Calculated properties

- TiMo5Ir2 (space group P-4m2): MS2 (remark: doubtful: it includes the strain energy of another functional's geometry) formation energy per atom -0.21 eV/atom
- Mo3AsP2 (space group R32), R32 order with 42% unlike pairs: PET-MAD-S 1.6 (machine-learned potential) formation energy per atom -0.55 eV/atom
- IrAlO<sub>4</sub> (space group Pmmn): LAK (remark: doubtful: it includes the strain energy of another functional's geometry) formation energy per atom -1.94 eV/atom
- VSnTaS<sub>6</sub> (space group Cm): rev-vdW-DF2 formation energy per atom -0.87 eV/atom
- Li2MgSnS4 (space group I-4): AM05 (remark: doubtful: it includes the strain energy of another functional's geometry) formation energy per atom -0.99 eV/atom
- BaSbTe<sub>2</sub>F (space group P4/mmm): DFT (PBEsol) formation energy per atom -1.31 eV/atom
- Ti<sub>3</sub>SSe<sub>2</sub>Te<sub>3</sub> (space group P3m1): rMS-RPBEl (remark: doubtful: it includes the strain energy of another functional's geometry) formation energy per atom -0.93 eV/atom
- AuAgF6 (space group P312): DFT (PBEsol) formation energy per atom -1.09 eV/atom
- BaPdBi<sub>2</sub> (space group Cmcm): PET-OMat-S (machine-learned potential) formation energy per atom -0.64 eV/atom
- RaNi<sub>2</sub>Bi<sub>2</sub> (space group I4/mmm): DFT (PBEsol) formation energy per atom -0.26 eV/atom
- Ta5Au3 (space group P4/mmm): rev-vdW-DF2 formation energy per atom -0.09 eV/atom
- Li<sub>2</sub>HPS<sub>4</sub> (space group P1): DFT (PBEsol) formation energy per atom -0.68 eV/atom